Computed values

We ran HSE06 on the B–Fe complex (B(Si)–Fe(i)) in diamond cubic silicon (charge +1, spin 2, about Cs symmetry, nucleus: Si with 4 Si at 2.36 to 2.40 Å and 1 Fe at 2.87 Å, 2.87 Å from the atom with the most spin, mean of 2 alike) and found that its Voronoi spin population of the atom is 0.006 electrons, its atomic s spin population ρ_s (PAW sphere) is 0.003 electrons, its atomic p spin population ρ_p (PAW sphere) is 0.001 electrons and its d-orbital spin population in the atom's PAW sphere is 0.002 electrons.
When the reaction HfCl* + F* + HCl(g) → HfCl2* + HF(g) at a top Hf atom (originally bonded to already come out onto the surface, 6.3 Å from its site, and has 6 F) on fluorinated (-111) surface of monoclinic HfO2 with 18.3 F atoms per nm² (reconstructed surface, 1.31 nm² cell) is calculated with rev-vdW-DF2//r²SCAN+rVV10 (remark: not checked against measurements; the surface has many rebuilt forms, and lower ones may exist; the surface is metastable, as it has a lower form), the reaction energy ΔE for taking up the ligand is 0.26 eV.
We ran HSE06 ΔSCF on r²SCAN+rVV10 geometries on an F atom (in F5H5HfN3W; bonded to W and Hf) of the adsorbed product of the step Hf-N-H* + WF6 → Hf-N-WF5* + HF (earlier: HfCl4 binds at N-H and loses Cl as HCl, then NH3 replaces the grafted group's Cl with NH2, releasing HCl (three times)) on β-Si3N4(0001) with 6.0 NH2 and 6.0 NH per nm² (coverage 0.67 per nm²) (remark: its lab check passed, but had no case like this; the product may have lower forms) and found that its E_B(F 1s) (adsorbate-free surface E_vac = 0, calibrated to one experimental line) is 688.79 eV.
We ran RPBE//r²SCAN+rVV10 on a full inhibitor layer of bis(dimethylamino)dimethylsilane (bound by SiMe2(NMe2)2 → SiC6H17N2* + ½ H2) on clean Mo(110) surface (inhibitor coverage 2.0 nm⁻² (molecules), 1.54 nm² cell) (remark: r2SCAN+rVV10 missed its lab check on layers' densities and losses; the full layer is bonded otherwise than a lone molecule) and found that its mean reaction energy per molecule is 1.23 eV and its energy change on re-adsorption of the most loosely bound inhibitor molecule is 1.95 eV.
When the reaction CH3C(C)OH* → CH3CC* + OH* on Ru(0001) is calculated with optB88-vdW//rev-vdW-DF2 (remark: the same calculation in rev-vdW-DF2 missed its lab check), the E_a from the adsorbed reactant is 0.59 eV.
When a surface N atom (bonded to 3 Ga, and to In of the adsorbate; level with the adsorbate-free surface's top heavy atom) beside reacted InMe3 (split into CH3In (on Ga and N), CH3 (on N) and CH3 (on Ga)) on clean GaN(10-10) surface (adsorption density 1.01 nm⁻²) is calculated with HSE06 ΔSCF on r²SCAN+rVV10 geometries (remark: its lab check passed, but had no case like this; other products may be lower), the E_B(N 1s) (adsorbate-free surface E_vac = 0, calibrated to one experimental line) is 401.77 eV and the nitrogen 1s core-electron binding energy shift (ΔCEBE) from the same level in the substrate is -0.02 eV.
We ran r²SCAN on an O atom (bonded to 3 In and 1 Ga; 3.44 Å from the defect) at an O vacancy (charge +2; the missing O was bonded to 2 In and 1 Ga; nearest metals Ga at 2.1 Å, In at 2.4 Å, In at 2.7 Å, Ga at 3.0 Å and Ga at 3.4 Å) in In-Ga-O in the amorphous phase (In:Ga at. ratio 1:2) (remark: not checked against measurements; a learned potential made the glass; without the cell's charged background, about 0.2 eV higher per unit of positive charge; with the core hole its sign may differ) and found that its initial-state contribution to the O 1s binding energy shift from the average over O atoms in the defect-free film is 0.48 eV and its initial-state O 1s core-level binding energy shift relative to the same atom in the defect-free structure is 0.18 eV.
When migration of the C interstitial in titanium monosilicide (#62) (slowest direction, parallel to [001]) is calculated with r²SCAN+rVV10 + harmonic transition-state theory on rescaled r²SCAN geometries and vibrations (remark: not checked against measurements; reaching this path from the most stable site may cost more), the log₁₀[D(100 °C)/(m² s⁻¹)] is -30.5, the log₁₀[D(400 °C)/(m² s⁻¹)] is -19.7, the log₁₀[D(800 °C)/(m² s⁻¹)] is -14.6, the diffusion activation energy Q (from the slope of the Arrhenius plot at 400 °C) is 1.81 eV and the common logarithm of the diffusion frequency factor D₀ in m²/s at 400 °C is -6.2.
We ran r²SCAN+rVV10//PBE0-D3(BJ) on the gas-phase reaction SiBr3CH3 → SiBr2CH2 + HBr and found that its molar reaction enthalpy at 298 K is 332.0 kJ mol⁻¹.
We ran r²SCAN+rVV10 on the reaction SiH2(g) → SiH2* (addition to dangling bonds; the Si atom bridges the two sites) at two neighbouring top atoms (bare Si and bare Si) on 4H-SiC (0001) surface with the remaining sites H-covered (0.98 nm² supercell) (remark: this method missed its lab check on barriers; a spin crossing wasn't calculated; no saddle was found) and found that its activation barrier from the start of the path is 0.00 eV.
When the reaction Al(N(CH3)2)3* → Al(N(CH3)2)2* + N(CH3)2* on Al/Ni-terminated NiAl(110) is calculated with harmonic transition-state theory on rev-vdW-DF2 (remark: this method missed its lab check on barriers), the log10(k_1/s⁻¹), forward step, T = 200 °C is 6.1, the log10(k_1/s⁻¹), forward step, T = 300 °C is 7.3, the log10(k_1/s⁻¹), forward step, T = 400 °C is 8.2, the log10 of the reverse rate constant in s⁻¹ at 300 °C, per site at unit coverages is 10.2 and the log₁₀ of the surface reaction probability per collision from the gas phase at 300 °C is 0.0.
When the (301) surface of cobalt monosilicide (#198) (outer planes as cut: Co/Si/Si/Si2 at depths of 0.0/0.3/0.4/0.6 Å) is calculated with RPBE//rev-vdW-DF2 (remark: not checked against measurements), the vacuum work function is 4.48 eV. Measurements on CoSi (P213) find a work function of 4.87 eV (polycrystal).
We ran ωB97X-D3(BJ) on gaseous GaBr3(py)⁺ (doublet, cation of: tribromo(pyridine)gallium) and found that its shortest centre–ligand Ga–Br bond distance is 2.230 Å, its longest Ga–Br distance from the central atom to a ligand is 2.369 Å, its gallium–nitrogen distance is 1.963 Å, its smallest angle between two Ga–Br bonds at the same Ga atom is 75 degrees, its maximum Br–Ga–Br valence angle is 123 degrees and its smallest ∠(Br–Ga–N) is 108 degrees.
When an In atom (with a share of the trapped electrons; neighbours O at 2.10, 2.18, 2.34 and 2.35 Å; nearest metal In at 3.03 Å; 3.65 Å from the defect) at interstitial H (charge -1; as a hydroxyl; nearest metals Ga at 2.4 Å, In at 2.8 Å, In at 2.8 Å, Ga at 2.9 Å and Zn at 2.9 Å) in a-InGaZnO4 (low density, 5.53 g/cc) is calculated with r²SCAN (remark: such values missed their lab check, which had only other elements; a learned potential made the glass; it may ionize in a larger cell; metals trap two of the electrons, and in HSE06 such forms are almost never as stable as charge +1; includes a lasting rearrangement of the glass), the C_Q (e²qQ/h) of ¹¹⁵In is -354 MHz and the EFG tensor asymmetry is 0.12.
We ran r²SCAN+rVV10 on a free-standing (001) film of 10 cation layers cut from rutile (P42/mnm) TiO2 (2×2 cell, with 8 H2O taken up on each face per 84 Å² cell) (remark: not checked against measurements) and found that its ECN of cation layer 1 from each surface, averaged over the two sides is 5.2, its ECN of cation layer 2 from each surface, averaged over the two sides is 5.8, its ECN of cation layer 3 from each surface, averaged over the two sides is 5.9, its ECN of cation layer 4 from each surface, averaged over the two sides is 5.9 and its ECN of cation layer 5 from each surface, averaged over the two sides is 6.0.
We ran r²SCAN on vacancy-mediated Mn diffusion in copper dialuminide (#140) (substitutional on the Al site, paired with V_Al) and found that its manganese Bader net charge in the minimum-energy state is 0.59 e, its m_Mn, lowest-energy state is 4.01 Bohr magnetons, its defect-induced volume change upon relaxation, lowest-energy state is -6.3 Å3, its d_min(Mn-Cu) in the lowest-energy configuration is 2.76 Å and its d_min(Mn-Al) in the lowest-energy configuration is 2.87 Å.
We ran r²SCAN+rVV10 on the reaction SiH2* → Si* + H2(g) (elimination from an adsorbed fragment; the group's H leaves with one of its own H atoms) bridging neighbouring atoms of two dimers in one row (Ge and Ge) on otherwise unpassivated Ge(001)-(2×1) (2.56 nm² supercell) (remark: not checked against measurements) and found that its reaction energy with products at infinite separation is 1.17 eV, its reaction energy with products still adsorbed is 1.10 eV and its energy required to desorb the gaseous product is 0.07 eV.
We ran r²SCAN+rVV10 on anatase-type TiO2 containing 1 interstitial H and 1 Ti-site Al for every 16 formula units (relaxed to zero stress, lowest-energy configuration sampled) (remark: this method missed its lab check; the rutile cell can't hold a distortion that may lower it; these methods wrongly put other TiO2 phases below rutile) and found that its ΔE vs. rutile is 9.9 meV per formula unit.
When Co at an interstitial site in m-hafnium oxide (charge-state-specific ground-state geometry) is calculated with DD-r²SCAN (remark: the supercell may bias an open shell's anisotropy; not checked against measurements), the lowest of the three principal elastic dipole components, charge +1, Fermi level pinned to the VBM (positive = lattice dilation) is 0.9 eV, the elastic dipole tensor, middle principal component, q = +1, E_F at VBM, positive if the defect expands the lattice is 8.2 eV and the maximum principal elastic dipole, charge +1, E_F − E_VBM = 0 (positive for expansion) is 12.8 eV.
When the gas-phase reaction Si2H6 → SiH3 + SiH3 is calculated with r²SCAN-D4//PBE0-D3(BJ), the DH_298 (bond dissociation enthalpy) is 297.2 kJ mol⁻¹.
When an O atom (bonded to 3 Ga; 3.41 Å from the defect) at interstitial H (charge +1; as a hydroxyl; nearest metals Zn at 2.4 Å, In at 2.6 Å, In at 2.6 Å, Ga at 2.9 Å and Ga at 3.0 Å) in amorphous In-Ga-Zn oxide (In:Ga:Zn = 1:2:1) is calculated with LAK on r²SCAN geometries (remark: such values missed their lab check; a learned potential made the glass), the electric quadrupole coupling constant C_Q of the O-17 nucleus is 5.20 MHz.
When the dissociation of IrF3 into IrF2 and F in the gas phase is calculated with PBE0-D3(BJ)//ωB97X-D3(BJ) (remark: not checked against measurements), the bond dissociation energy (BDE) at 0 K is 3.08 eV.
We ran r²SCAN+rVV10 on the reaction CCTBA → Co2(CO)5(C6H10)* + CO (CCTBA = dicobalt hexacarbonyl tert-butylacetylene) on amorphous SiO2 with 4.1 OH per nm² (1.45 nm² cell) (remark: not checked against measurements; one patch of a glass that a learned potential made; the slab has a lower form) and found that its ΔE_r for forming the adsorbed products from the non-interacting reactants is 0.40 eV, its overall reaction energy, separated reactants to separated products is 0.64 eV and its energy of desorption of the volatile product is 0.25 eV.
When the loss of one H atom from adsorbed BH3 to the Ir(111) surface, leaving BH2* and H* is calculated with RPBE//rev-vdW-DF2 (remark: the saddle is mainly another motion than the bond's breaking; further bonds break past the saddle; the top lies below the separated reactants or products), the E_a from the adsorbed reactant is 0.00 eV and the apparent activation barrier, referenced to the gas-phase reactant is -2.15 eV.